thermal ALD of Ir on Ir(211) from Ir(EtCp)(cod), then HCOOH (doses: 10 Pa for 2 s then 100 Pa for 10 s, with 5 s purges, cod: 1,5-cyclooctadiene) was studied in a mean-field microkinetic model on rev-vdW-DF2 (worse than guessing on published processes) (remark: this model missed its lab check; every site acts as a step edge in the model; the precursor already loosens a ligand as it lands; the model has no sink for the precursor's carbon, so any that stays limits growth; no growth of Ir, with solid C favoured; that may be false, as this functional puts deposition too far uphill), where its net Ir growth per cycle (100 °C) equals 0.00 atoms/nm², its net Ir growth per cycle (200 °C) equals 0.00 atoms/nm² and its net Ir growth per cycle (300 °C) equals 0.00 atoms/nm².